{"formula": "InP", "sg": "F-43m", "case": "ordered alloy with N on 1 of 8 P sites, neutral In8P7N cell of symmetry F-43m, in tension along [111], other stresses relaxed", "xc": "r²SCAN", "remark": "past the peak, where the crystal may have given way", "In-N bond length (most elongated bond of this type) under a tensile strain of 10.3% [Å]": 3.514}